First-principles data

crystal  space group  system  functional  remark  highest phonon wavenumber at q = 0 (without LO–TO splitting) [cm^-1]
SnCaN2  I-42d  -  DFT (r2SCAN)  without LO-TO splitting  667
PtV3N  Pm-3m  -  DFT (r2SCAN)  without LO-TO splitting  710
Sn3Ge8C  P3m1  -  MACE-MPA-0 (machine-learned potential)  without LO-TO splitting  433
HfLa2O5  C2/c  -  DFT-PBEsol  without LO-TO splitting  719
VNaOCl4  C2  -  r2SCAN+D3(BJ)  without LO-TO splitting  935
Au4MnZr  C2/m  -  DFT-PBEsol  without LO-TO splitting  202
Al3LaMg4  P4/mmm  -  PET-MAD-S 1.6 (machine-learned potential)  without LO-TO splitting  399
InLa2MgN  P4/mmm  -  SevenNet-l3i5 (machine-learned potential)  without LO-TO splitting  364
V5Si  Cmmm  at p = 4.5 GPa  DFT (r2SCAN)  without LO-TO splitting  412
TaCo2Ga  Fm-3m  -3.6% biaxial strain in the (001) plane  DFT-PBEsol  without LO-TO splitting  224
BaNiZnF6  P312  -  hybrid DFT (HSE06)  without LO-TO splitting  443
AgNaTe  Cmme  -  DFT (r2SCAN)  doubtful: it relaxed to a cell whose proportions differ from the given one's by over 8%; without LO-TO splitting  203